[HSE06] AlIn2Zr3(110) in No. 123, 8.7 Å thick: work function φ = 3.87 eV
[r²SCAN] IrGe2 in Fm-3m: DOS within ~0.2 eV of EF = 0.400 states/eV per atom, mean Fermi velocity ⟨vF⟩ = 7.455 10⁵ m/s
[SOGGA] Sn2In2Mg5(001) in No. 12, 6.2 Å thick (remark: doubtful: it includes the strain energy of another functional's geometry): γ_surf = 0.71 J/m2
[r²SCAN] AlPd3Pt4 in No. 139, neutral antisite aluminum on the palladium sublattice (Al_Pd) (next to 4 Pd and 8 Pt), pure-element reservoirs, 32-atom supercell: formation energy = -2.35 eV
[PBEsol] Sr2HgP2 in Cmc21, As substituting for P (8-fold site), 1 in 12: computed width of the largest electronic gap close to EF = 0.390 eV, computed HOMO-LUMO energy gap ΔEHL = 0.390 eV
[PBEsol] Rh3Ta, slab cut parallel to the (0001) plane, thickness t ≈ 11 Å: computed band gap = 0.00 eV
[PBEsol] Fe4CaSr3O12 in No. 123, neutral oxygen vacancy (V_O) (site 2 of 3), 40 atoms per supercell (remark: doubtful): total magnetization of the cell = 27.04 μ_B
[r²SCAN] Cu4SnSiTe6 in Cm: avg. distance from Sn to its 4 NNs = 2.817 angstrom, avg. distance from Si to its 4 NNs = 2.587 angstrom
[PBEsol] PdRhLa2Ge4(110) in No. 38, 6.2 Å thick: γ_surf = 1.22 J/m2
[r²SCAN] Mo3W4C7 in No. 187, hafnium substituting for tungsten (Hf_W) (site 2 of 2), doped with 25% hafnium: length of lattice vector a = 2.943 angstrom, cell length c = 19.93 angstrom, avg. dopant–NN distance (6 neighbors) = 2.323 angstrom, per-atom volume change ΔV/V0 = 2.828 %
[HSE06] tau-AlMn, cadmium substituting for aluminum (Cd_Al), 1 in every 16 substituted (remark: doubtful): substitution energy = 0.62 eV
[optB88-vdW] D019 Ir3W(0001), 8.8 Å thick: γ_surf = 2.91 J/m2
[vdW-DF3-opt2] MoNbTaP3(010) in No. 8, 9.8 Å thick: DOS within ~0.2 eV of EF = 0.633 states/eV per atom
[PET-OMat-S (machine-learned potential)] SnNiMn in No. 194: bulk modulus = 100 GPa
[r²SCAN] zinc-blende MgTe, germanium substituting for tellurium (Ge_Te), 1 in every 16 substituted: length of lattice vector a = 6.455 angstrom, avg. dopant–NN distance (4 neighbors) = 2.731 angstrom, per-atom volume change ΔV/V0 = -0.474 %
[rev-vdW-DF2] Al2Pd2La in No. 129, zinc substituting for palladium (Zn_Pd) (4-fold site), 1 in every 16 substituted (remark: doubtful: it includes the strain energy of another functional's geometry): substitution energy = 1.03 eV
[LDA] GaCrAg2F8(010) in No. 65, 11.4 Å thick: largest local magnetic moment (spin contribution) = 2.973 μ_B
[rVV10] Sn2Se3Te in No. 6, germanium substituting for tin (Ge_Sn) (next to 5 Se and 1 Te), 1 in every 8 substituted (remark: doubtful: it relaxed to a cell whose proportions differ from the given one's by over 8%): substitution energy = 0.76 eV
[PBEsol] In6P5As in Pmm2, neutral P vacancy (site 1 of 3), 24-atom cell, from the pure elements (remark: doubtful): formation energy = 2.49 eV
[LDA] Zn2BaSb2(010) in No. 62, 4.5 Å thick: E_vac − E_VBM = 4.05 eV
[r²SCAN] ZnCdHgO3 in C2/m (remark: doubtful: the cell and its end members may not have kept one structure): Cd2HgO3–Zn2HgO3 mixing energy (R-3m endmembers as reference) = 32.88 meV per atom
[rVV10] Ni2PTe2 in No. 194, freestanding sheet, number of layers: 1: E_form = -0.12 eV atom⁻¹
[HSE06] Al8Cu3Ag2 in No. 65, neutral antisite silver on the copper sublattice (Ag_Cu) (14-fold site), 26 atoms per supercell: DOS within ~0.4 eV of EF = 0.217 states/eV per atom
[SevenNet-l3i5 (machine-learned potential)] Ti6NO in No. 163: E_form = -1.19 eV atom⁻¹
[HSEsol] AmOCl(100) in No. 129, 3.9 Å thick: magnetic moment per atom = 2.00 Bohr magnetons per atom
[HSE12s] LaRu2NiGa4 in R-3m, (10-10) surface, 6.0 Å film (remark: doubtful: it includes the strain energy of another functional's geometry): γ_surf = 1.68 J/m2
[PBEsol] Rh7Ir in No. 225, neutral rhodium vacancy (V_Rh) (next to 2 Ir and 10 Rh), supercell of 32 atoms, under rhodium-rich conditions: formation energy = 2.10 eV
[optPBE-vdW] La3TiSb5 in P63/mcm, As substituting for Sb (8-fold site), 1 in 20 (remark: doubtful: it includes the strain energy of another functional's geometry): substitution energy = -0.18 eV
[LDA] Pb5SSe2Te2(010) in No. 107, 9.3 Å thick (remark: doubtful: it includes the strain energy of another functional's geometry): γ_surf = 0.30 J/m2
[HSE06] Mg3MnO4 in Cmmm, neutral Mn vacancy, 32-atom cell, from the pure elements (remark: doubtful: it includes the strain energy of another functional's geometry): formation energy = 3.16 eV
[HISS] RbCdZrF7 in Cmcm: computed width of the largest electronic gap close to EF = 8.632 eV, computed HOMO-LUMO energy gap ΔEHL = 8.632 eV
[r²SCAN] FeB-type TiSi(110), 4.7 Å thick: DOS within ~0.2 eV of EF = 0.787 states/eV per atom